DFT results

AMSET (on r2SCAN's bands) predicts that Mg5Sn3Ge2P10 (I-4, No. 82) (light: 450, lifetime: 1, gap: HSE06, bands: semilocal) has a mobility of electrons in the cell of 168.3 cm²/(V s) and a mobility of holes in the cell of 118.7 cm²/(V s).
r2SCAN+U predicts that Fe2MoO6 (P21/c) has a shear modulus of 31 GPa and a Young's modulus of 83 GPa.
r2SCAN+rVV10 predicts that Mg3(BO3)N (R3m, No. 160) (no spin) has a density of 3.12 g/cm³ and a cohesive energy of 5.41 eV/atom.
r2SCAN gives MnCoGa (P-3m1) a gain of a spin spiral over the lowest collinear order of 0.0 meV per magnetic atom, a twist of the spin spiral of 0 ° per nm, an angle from collinear of the spiral's nearest spins that turn of 0.00 ° and a share of a twist's cost that competing couplings take away of 10 %.
r2SCAN+rVV10 gives MgSO3·5H2O (P1, No. 1) a density of 2.00 g/cm³, an energy above competing phases of 38 meV/atom and a cohesive energy of 3.87 eV/atom.
a learned potential, on a structure that the potential relaxed and DFT didn't predicts that AgAs2 (C2/c, No. 15) has a volume by a learned potential, on a structure that it relaxed and DFT didn't of 21.07 Å³ per atom, a formation energy by a learned potential, on a structure that it relaxed and DFT didn't of 0.086 eV per atom and an energy above rivals by a learned potential, on a structure that it relaxed and DFT didn't of 86 meV per atom.
PBEsol predicts that Sc2Mn3Fe (P63/mmc, No. 194) has a largest atomic moment of 0.96 μB, a magnetisation of 0.21 T, a size of the spin polarisation at Fermi level of 0.00 % and a lead of parallel spins over the best other order of 34 meV per magnetic atom.
r2SCAN+rVV10 predicts that LaCu3Sb2 (P21/m, No. 11) has a formation energy of -0.55 eV/atom.
PBEsol predicts that the (11-1) surface of Ca2CoPd2Si (C2/m) (no spin) has a surface energy of 1.22 J/m2.
r2SCAN gives K4(S2)(CO3) (Amm2, No. 38) a density of 2.25 g/cm³, an energy above competing phases of 63 meV/atom and a cohesive energy of 4.07 eV/atom.
HSE06 predicts that AlB4O7(OH) (Pmmn, No. 59) has a theoretical band gap of 7.35 eV.
r2SCAN predicts that KBaLaScInN4 (P4/nmm, No. 129) has a density of 5.00 g/cm³, a cohesive energy of 4.28 eV/atom and a states at Fermi level of 0.48 per eV per atom.